Sc3In3AlN7 [R3m]
functional: r2SCAN0
calculated lowest direct band-gap energy E_dir: 3.872 eV

ordered AlP0.6Sb0.4 [R3m], under biaxial strain of -4.5% in the (10-10) plane
functional: HISS+SOC
calculated lowest direct band-gap energy E_dir: 0.959 eV
strain energy per atom: 51.10 meV per atom
average in-plane stress (σxx + σyy)/2 (tensile > 0): -8.156 GPa

CaBi2HfO6 [R3]
functional: BEEF-vdW
calculated lowest direct band-gap energy E_dir: 3.305 eV

ordered SrTe0.25Se0.75 [Pmmm]
functional: HSE06 hybrid DFT
calculated lowest direct band-gap energy E_dir: 2.801 eV